beta-Ga2O3 (space group #12), Sn_Ga–Va_Ga center, charge -2, on the Ga site with 4 O at 1.84 to 1.87 Å by r2SCAN meta-GGA (remark: such values missed their lab check) => initial-state O 1s binding-energy shift from the perfect crystal (mean over 2 atoms 2.0 Å from the defect's centre) -0.85 eV, initial-state O 1s binding-energy shift from the perfect crystal (mean over 4 atoms 2.1 Å from the defect's centre) -0.88 eV, initial-state O 1s binding-energy shift from the perfect crystal (mean over 2 atoms 3.8 Å from the defect's centre) -1.97 eV